Computed values

* SnIn4Te4 in Pa-3: r2SCAN+D3(BJ)-ATM conduction-band effective mass 0.12 m_0
* AlIn5P4Sb2 in Pmm2: MVS theoretical E_gap 1.12 eV